Computed values

compound & symmetry & case & method & remark & result \\
\hline
ordered Ge$_{1.5}$Si$_{1.5}$C & Pmm2 & under biaxial strain of +3.6% in the (001) plane, other dimensions fixed & GGA-PBEsol & - & average nearest-neighbor distance 2.153 Å; shortest Ge–neighbor distance in the first coordination shell 2.149 Å; longest Ge bond length in the first coordination shell 2.438 Å \\
ordered Mg$_{0.25}$Cd$_{0.375}$Zn$_{0.375}$O & P3m1 & under biaxial strain of +2.4% in the (11$\bar{2}$0) plane, other dimensions fixed & GGA-PBEsol & - & average nearest-neighbor distance 2.034 Å; shortest Cd–neighbor distance in the first coordination shell 2.176 Å; longest Cd bond length in the first coordination shell 2.249 Å \\
Sb & R$\bar{3}$m & starting from the P21/m structure & r2SCAN+SOC & doubtful: it includes the strain energy of another functional's geometry & structural energy difference relative to the Pm$\bar{3}$m form 7.93 meV atom⁻¹ \\
yttrium scandium gallium nitride (YSc$_4$GaN$_6$) & Cm & with the lattice vectors of YSc$_4$InN$_6$ & AM05 & - & m$_h$* (harmonic average over directions) 0.403 m₀ \\
AsTaO4 & Cmmm & on the lattice of SbTaO4 & GGA-PBEsol & - & computed band-gap energy 1.41 eV \\
ordered AlTe$_{0.5}$Se$_{0.25}$S$_{0.25}$ & P3m1 & -3% equibiaxial strain in (0001) & CHGNet 0.3.0+D3(BJ) (machine-learned potential) & - & mean atomic volume 24.3 Å3/atom \\
intermetallic TiMnGa$_2$ & Cmmm & - & SevenNet-l3i5 (machine-learned potential) & - & mean atomic volume 14.4 Å3/atom \\
epsilon-ZrH2 & I4/mmm & at 4 GPa & r²SCAN & - & density of states N(E) averaged over approximately E$_F$ ± 0.2 eV 0.183 states/eV per atom \\